First-principles data

With r2SCAN, we obtain for SnInNi3S2 (space group R-3m) (biaxially strained by -1.5% in the (0001) plane) an a of 5.316 Å, a length of lattice vector c of 13.47 Å, a crystal density of 7.158 g/cm^3, a mean distance to the closest neighbouring atom of 2.318 Å, a shortest In–X distance (X in the first shell) of 2.719 Å and a longest In bond length in the first coordination shell of 2.719 Å.
Calculations on Y4C3 (space group I-43d) (at 4.5 GPa) with evGW@r2SCAN yield a theoretical minimum direct energy gap of 0.716 eV.
Measurements on H2CoO2 (P-3m1) find a density of 3.81 g/cm³ (β, C6 type) and a = 3.173, c = 4.64 Å (β, CdI2 type, X-ray diffraction). With rev-vdW-DF2, we obtain for brucite-type H2CoO2 a crystal density of 4.000 g/cm^3, a mean distance to the closest neighbouring atom of 1.202 Å, an a of 3.118 Å, a length of lattice vector c of 4.583 Å and an average of the 6 shortest interatomic distances from the Co site of 2.092 Å.
Calculations on CuAu7 (space group Cmmm) with r2SCAN (remark: without LO-TO splitting) yield a highest-frequency Γ mode without LO–TO splitting of 184 cm⁻¹.
With SCAN, we obtain for HfAlAgSe4 (space group I-4) an electron effective mass of 0.74 m₀.
Calculations on Sn2FeTi5O (space group Cm) with SOGGA yield a net magnetization of 0.30 μ_B/atom.
Calculations on AlSnGaNi2 (space group P21/m) with r2SCAN+rVV10 yield a V/N of 14.8 A^3/atom.
When unstrained Ni3Al (L12, Pm-3m) is measured, the saturation moment per atom is 0.0575 μB. With r2SCAN, we obtain for γ′-Ni3Al (space group Pm-3m) (+1% biaxial strain in the (001) plane) a net magnetization of 0.22 μ_B/atom.
With PBEsol+D3, we obtain for Cs2Rb2HgSb2 (space group R-3m) (+1% biaxial strain in the (0001) plane) a hole conductivity effective mass (directional harmonic mean) of 1.171 m₀.
Calculations on PbCd2SeTe2 (space group P3m1) with LDA (remark: doubtful: it includes the strain energy of another functional's geometry) yield an E_f of -0.27 eV atom⁻¹.
As measured, unstrained FeLaO3 (orthorhombic perovskite, Pnma) has a saturation moment per atom of 0.0088 μB (single crystal, in a saturating field, weak ferromagnetic moment of canted antiferromagnet). With PBEsol, we obtain for rhombohedral FeLaO3 (+2% uniaxial strain parallel to [11-20]) (remark: doubtful: the cells may differ in a second way, such as a distortion that only some of them made, so their differences needn't come from the stated change) a net magnetization of 0.60 μ_B/atom.
Calculations on PbCdCs2 (space group Cmcm) with SG4 yield a theoretical minimum direct energy gap of 0.234 eV.